DFT results

DFT (r2SCAN) predicts that In4Sb3Bi (space group P-43m) (+1.5% biaxial strain in the (001) plane) has a mass per unit volume of 5.874 g/cm³, an average nearest-neighbor distance ⟨d_NN⟩ of 2.867 Å, a smallest first-neighbour distance of indium of 2.861 Å, a longest In bond length in the first coordination shell of 2.911 Å and a lattice strain perpendicular to the (001) planes of -1.704 %.
DFT (r2SCAN) gives LiGeP (space group P3m1) a mass per unit volume of 3.226 g/cm³, an average nearest-neighbor distance ⟨d_NN⟩ of 2.489 Å, a lattice parameter along the a axis of 3.563 Å, a c-axis lattice parameter of 5.174 Å and an average Li-site bond length (6 nearest neighbors) of 2.863 Å.
DFT (r2SCAN) gives Zn3CdS4 (space group #186) a mass per unit volume of 4.333 g/cm³, an average nearest-neighbor distance ⟨d_NN⟩ of 2.363 Å, a lattice parameter along the a axis of 7.783 Å, a c-axis lattice parameter of 6.383 Å, an average distance from Cd to its 4 nearest neighbors of 2.521 Å and an average distance from Zn to its 4 nearest neighbors of 2.345 Å.
DFT (r2SCAN) gives LiN3 (lithium azide) (space group #140) a mass per unit volume of 1.931 g/cm³, an average nearest-neighbor distance ⟨d_NN⟩ of 1.504 Å, a lattice parameter along the a axis of 5.435 Å, a c-axis lattice parameter of 5.702 Å and an average Li-site bond length (8 nearest neighbors) of 2.508 Å. In the lab, LiN3 (monoclinic, C2/m) shows a density of 1.83 g/cm³.
DFT (r2SCAN) predicts that MgCdHgSe3 (space group #115) has a mass per unit volume of 5.638 g/cm³, an average nearest-neighbor distance ⟨d_NN⟩ of 2.619 Å, a lattice parameter along the a axis of 4.320 Å, a c-axis lattice parameter of 18.12 Å and an average Se-site bond length (4 nearest neighbors) of 2.636 Å.
DFT (r2SCAN) gives Ta2CO (space group #123) a mass per unit volume of 14.70 g/cm³, an average nearest-neighbor distance ⟨d_NN⟩ of 2.214 Å, a lattice parameter along the a axis of 3.154 Å, a c-axis lattice parameter of 4.427 Å and an average Ta-site bond length (6 nearest neighbors) of 2.225 Å.
DFT (r2SCAN) gives CsAcOSe (space group #160) a mass per unit volume of 6.187 g/cm³, an average nearest-neighbor distance ⟨d_NN⟩ of 2.907 Å, a lattice parameter along the a axis of 4.167 Å, a c-axis lattice parameter of 24.36 Å and an average O-site bond length (3 nearest neighbors) of 2.562 Å.
DFT (r2SCAN) predicts that Pt2CuAl (space group #225) has a mass per unit volume of 14.51 g/cm³, an average nearest-neighbor distance ⟨d_NN⟩ of 2.614 Å, a lattice parameter along the a axis of 6.038 Å and a d_min(Pt–any atom) of 2.614 Å.
DFT (r2SCAN) gives MgBeGe2P4 (space group #82) a mass per unit volume of 3.183 g/cm³, an average nearest-neighbor distance ⟨d_NN⟩ of 2.282 Å, a lattice parameter along the a axis of 5.427 Å, a c-axis lattice parameter of 10.71 Å and an average Ge-site bond length (4 nearest neighbors) of 2.340 Å.
DFT (r2SCAN) predicts that As2O2Se (space group #139) has a mass per unit volume of 6.071 g/cm³, an average nearest-neighbor distance ⟨d_NN⟩ of 2.290 Å, a lattice parameter along the a axis of 3.573 Å, a c-axis lattice parameter of 11.17 Å and an average As-site bond length (4 nearest neighbors) of 2.104 Å.
DFT (r2SCAN) gives Sn3SeTe2 (space group #164) a mass per unit volume of 6.264 g/cm³, an average nearest-neighbor distance ⟨d_NN⟩ of 3.103 Å, a lattice parameter along the a axis of 4.408 Å, a c-axis lattice parameter of 10.87 Å and an average Sn-site bond length (6 nearest neighbors) of 3.126 Å.
hybrid DFT (HSE06) gives NaSr2AsO (space group P4/mmm) a mass per unit volume of 4.217 g/cm³, an average nearest-neighbor distance ⟨d_NN⟩ of 2.588 Å, a lattice parameter along the a axis of 4.997 Å, a c-axis lattice parameter of 4.561 Å and an average Na-site bond length (2 nearest neighbors) of 2.280 Å.